Simulation summary

| formula | symmetry | system | theory | remark | principal value of A(¹⁹³Ir) with the smallest absolute value [MHz] | principal value of A(¹⁹³Ir) of intermediate magnitude [MHz] | largest-magnitude principal value of the ¹⁹³Ir hyperfine tensor [MHz] |
|---|---|---|---|---|---|---|---|
| monoclinic ZrO2 | P21/c | Ir on Zr's site, charge +2, spin 3/2, about C1 symmetry, nucleus: Ir with 6 O at 1.87 to 2.01 Å, part of the defect and with the most spin | HSE06 | transition-metal guests' couplings missed their lab check; much of the isotropic part may be the PAW potential's error; the PAW potential made test molecules' isotropic parts too large; the orbital term is left out, and may be large; the isotropic part lacks core polarization; in a test radical the isotropic part was over 25% off the all-electron value | -69.5 | -72.6 | -73.8 |